First-principles data

compound & space group & functional & remark & E$_{mix}$ (ref. Rb$_{2}$Sn$_{2}$SbBi and Rb$_{2}$Ge$_{2}$SbBi, both P3m1) [meV/atom] \\
\hline
Bi2 Ge3 Rb4 Sb2 Sn1 & Cm & optB88-vdW & doubtful: it includes the strain energy of another functional's geometry & 8.322 \\